Simulation summary

P-3m1 TiSe2(0001) on Im-3m W(110) was studied in r2SCAN+rVV10, where its work of separation equals 1.82 J/m², its shortest distance across equals 2.52 Å and its contact potential equals 0.597 eV.
The (100) surface of La3Ga2Al9 in Immm was studied in r²SCAN, where its work function equals 3.7 eV.
Within a dielectric-dependent hybrid with spin–orbit coupling, SrHfO3/BaGe0.25Ti0.75O3 on a (001) LaScO3 substrate is found to have a hole barrier from the first layer into the second of -0.765 eV, a calculated first layer's gap of 6.40 eV and a calculated second layer's gap of 3.21 eV.
Bi2O2Te(103) [I4/mmm] covered by Au(111) [Fm-3m] was studied in r2SCAN+rVV10, where its shortest distance across equals 2.43 Å and its interface dipole equals 0.885 eV.
Within r2SCAN+rVV10, HfO2(010) [Pbca] covered by GaP(110) [F-43m] is found to have a work of separation of 1.52 J/m², a shortest distance across of 1.92 Å and an interface dipole of 0.495 eV.
MoB(001) [I4_1/amd] covered by Sn(101) [I4_1/amd], coincidence cell 2 was studied in r2SCAN+rVV10, where its work of separation equals 2.14 J/m², its shortest distance across equals 2.47 Å and its contact potential equals -0.233 eV.
Within r2SCAN+rVV10, Cu(110) [Fm-3m] covered by Sr(10-10) [P6_3/mmc], coincidence cell 3 is found to have a work of separation of 2.12 J/m², a shortest distance across of 2.84 Å and a contact potential of -1.89 eV.
Ge/GaP0.375As0.625 on a (110) Ge substrate was studied in HSE06 with spin–orbit coupling (remark: this method failed a lab check: barrier for electrons), where its electron barrier from the first layer into the second equals 0.135 eV.
Within r2SCAN+rVV10, Fm-3m Pt(111) on Pnna SnWO4(010) is found to have a shortest distance across of 2.61 Å and an interface dipole of 1.25 eV.
Within r2SCAN+rVV10 with HSE06 band edges, SiGe(110) [F-43m]/SiS2(100) [Ibam], coincidence cell 2 is found to have a valence offset (film less substrate) of 2.49 eV and a conduction offset (film less substrate) of -0.375 eV.
InNbO4(110) [P2/c]/ZnTe(110) [F-43m] was studied in r2SCAN+rVV10 with HSE06 band edges, where its valence offset (film less substrate) equals -2.78 eV and its conduction offset (film less substrate) equals 0.0502 eV.
AgGaS2(101) [I-42d] covered by PbF2(110) [Fm-3m] was studied in r2SCAN+rVV10, where its work of separation equals 0.790 J/m², its shortest distance across equals 1.86 Å and its interface dipole equals -1.77 eV.
GaAs0.3125Sb0.6875/AlAs0.4375Sb0.5625 on InP(110) was studied in HSE06 with spin–orbit coupling, where its electron barrier from the first layer into the second equals 0.129 eV, its hole barrier from the first layer into the second equals 0.577 eV, its calculated first layer's gap equals 0.693 eV and its calculated second layer's gap equals 1.40 eV.
Within r2SCAN+rVV10 with HSE06 band edges, the WSe2/PtS2 vdW heterojunction (remark: this method failed a lab check: barrier for holes) is found to have a hole barrier from the lower sheet into the upper of -1.63 eV.
Pt2HfSi in Cmcm was studied in r²SCAN, where its shear modulus equals 88 GPa and its Young's modulus equals 234 GPa.
a Zr contact on Ga2AsSb(110) was studied in r2SCAN with HSE06 band edges (remark: this method failed a lab check: a barrier's change between two contacts on one III–V crystal; this method failed a lab check: a barrier's change between two nitrides or other such compounds on Si or Ge), where its electron barrier equals 0.0990 eV and its hole barrier equals 0.313 eV.
Within r2SCAN+rVV10, Fm-3m La(100) on F-43m AlP(110) is found to have a shortest distance across of 2.91 Å and an interface dipole of -1.85 eV.
the WO3(010)–Ni(111) interface was studied in r2SCAN+rVV10, where its spacing equals 1.33 Å.
CdBr2 on WTeSe was studied in r2SCAN+rVV10 with HSE06 band edges, where its electron barrier from the lower sheet into the upper equals 0.386 eV.
Within r2SCAN+rVV10 with HSE06 band edges, BaTe(100) [Fm-3m]/Zr3GeO8(001) [I-42m] is found to have a valence offset (film less substrate) of 3.26 eV and a conduction offset (film less substrate) of -0.413 eV.
Within r²SCAN, hexagonal Mo2Ga2C in P6_3/mmc is found to have a formation energy of -0.2 eV/atom.
Fm-3m Ir(111) on R-3m KNdTe2(10-14), fit 2 was studied in r2SCAN+rVV10 with HSE06 band edges (remark: this method failed a lab check: a barrier's change between two metals on one substrate; 4f levels left out), where its electron barrier equals 0.619 eV and its hole barrier equals 0.970 eV.
Within HSE06 with spin–orbit coupling, InAs/Zn0.5Cd0.5S0.1875Se0.375Te0.4375 on InAs(110) is found to have a hole barrier from the first layer into the second of 0.399 eV, a calculated first layer's gap of 0.300 eV and a calculated second layer's gap of 1.28 eV.
Fm-3m Ca(110) on P63mc ZnO(11-20) was studied in r2SCAN+rVV10 with HSE06 band edges (remark: this method failed a lab check: a barrier's change between two metals on one substrate), where its electron barrier equals -0.221 eV and its hole barrier equals 2.74 eV.
Within r2SCAN+rVV10, PdS2 monolayer/Ti(0001) (remark: the sheet didn't stay whole) is found to have a unrelaxed work of separation of 7.40 J/m², a spacing of 1.45 Å, a work function of the contact of 4.61 eV and a change of vacuum level on adding the sheet of 0.785 eV.
GaN(110) [F-43m] covered by CaO(100) [Fm-3m] was studied in r2SCAN+rVV10, where its work of separation equals 0.877 J/m², its shortest distance across equals 1.96 Å and its interface dipole equals -1.97 eV.
HfH2(101) [I4/mmm] covered by TaN(10-10) [P-62m] was studied in r2SCAN+rVV10, where its shortest distance across equals 1.93 Å.
PbF2(110) [Fm-3m]/InP(110) [F-43m] was studied in r2SCAN+rVV10 with HSE06 band edges, where its valence offset (film less substrate) equals -2.47 eV and its conduction offset (film less substrate) equals 1.58 eV.
Si(100) [Fd-3m] covered by KSmS2(10-14) [R-3m] was studied in r2SCAN+rVV10, where its shortest distance across equals 2.23 Å and its interface dipole equals -1.35 eV.
Zn(0001) [P6_3/mmc] deposited on CdTe(110) [F-43m] was studied in r2SCAN+rVV10 with HSE06 band edges (remark: this method failed a lab check: a barrier's change between two metals on one substrate), where its electron barrier equals 0.343 eV and its hole barrier equals 0.948 eV.
Within r2SCAN+rVV10, CaF2(111) [Fm-3m] covered by CaO(100) [Fm-3m] is found to have a work of separation of 0.647 J/m², a shortest distance across of 2.34 Å and an interface dipole of -0.410 eV.
Fm-3m Ag(111) on P63/m Nb3Se4(10-10), fit 2 was studied in r2SCAN+rVV10, where its work of separation equals 1.22 J/m², its shortest distance across equals 2.73 Å and its contact potential equals 0.912 eV.